Calculated properties

Crystal & Space group & Case & Theory & Calculated smallest direct gap [eV] & Hole mass (harmonic mean over directions) [m_e] \\
\hline
Ag2Zn2AlGaSe6 & P1 & -4.5% uniaxial strain along [010] & HISS & 1.792 & 0.773 \\